AlB2N3 (space group P-6m2), at 2 GPa by PBE+D3(BJ) (remark: doubtful) => c lattice constant 18.95 Å, ΔV/V_0 -6.581 %
In4GaP2Sb3 (space group R3m, No. 160), uniaxial strain ∥ [0001]: +2.4% by DFT-PBE => c lattice constant 55.76 Å, density 5.050 g/cc, mean NN distance 2.670 Å, shortest Ga nearest-neighbour distance 2.411 Å, maximum first-shell bond length around gallium 2.411 Å
bismuth cobalt sulfide (BiCoS3) (space group P4mm, No. 99), uniaxial strain ∥ [001]: +2% by DFT-PBEsol (remark: doubtful) => c lattice constant 5.996 Å
MgGeTi2O6 (space group R3, No. 146), -1.5% biaxial strain parallel to (11-20) by DFT-PBEsol => c lattice constant 14.01 Å, density 4.478 g/cc, mean NN distance 1.917 Å, shortest O nearest-neighbour distance 1.849 Å, maximum first-shell bond length around oxygen 2.379 Å, lattice strain perpendicular to the (11-20) planes 1.498 %